Calculated properties

r²SCAN ΔSCF on r²SCAN+rVV10 geometries predicts that a C atom (in C2H7O3Si; bonded to 3 H and O; one of 2 alike) of the adsorbed product of the step O-Si(nPr)(OMe)2* + H2O → O-Si(OH)(OMe)2* + C3H8 (earlier: Si(nPr)(OMe)3 binds at O-H and loses OMe as MeOH) on low-cristobalite SiO2 (101) facet terminated by single silanols at 4.9/nm² (θ = 0.61 nm⁻²) (remark: its lab check passed, but had no case like this; the product may have lower forms) has a core-level C 1s binding energy (from the vacuum level of the adsorbate-free surface, calibrated to one measured line) of 292.12 eV.